Calculated properties

r2SCAN run on (103̄)-oriented Ca₄Nb₂O₉ surface (space group P2₁/c), O-terminated, with CaNb₂O₄ beneath finished: γ_surf = 0.99 J m⁻²
r2SCAN run on AgInP2O7 (space group P21/c), (11-1) surface, ending in 2 O (out of 5 O) over O (out of PO2), P, Ag, Ag, O, PO (out of PO2), 3 O (out of 5 O) and O finished: γ_surf = 0.76 J m⁻²